DFT results

crystal  symmetry  case  theory  remark  ionization energy [eV]
ordered Si₀.₅Ge₀.₅(100)  C2  H-passivated thin film, t = 3.5 Å  TPSS  -  6.0
Br1 Sb1 Te1  P3m1  sheet, 2-layer-thick film  N12  doubtful  6.1
AgAsO3  C2/m  (110) surface, 4.1 Å film  HISS  -  7.7
NiAs-type MgTe  P63/mmc  (11-20) surface, 10.5 Å film  TASK  -  5.6